First-principles data

a-InGaZnO4 (cooling rate 270 K/ps), Ga atom (with a share of the trapped electrons; neighbours O at 1.84, 1.88 and 1.97 Å; nearest metal Zn at 2.52 Å; 1.47 Å from the defect) at an O vacancy (charge 0; the missing O was bonded to 1 Ga and 2 Zn; nearest metals Ga at 1.5 Å, Zn at 1.7 Å, Zn at 1.9 Å, Ga at 2.7 Å and Ga at 2.7 Å) | HSE06 ΔSCF on r²SCAN geometries (remark: not checked against measurements; a learned potential made the glass; includes a lasting rearrangement of the glass) | core-level Ga 2p binding-energy shift (relative to its element's mean in the defect-free film) -0.21 eV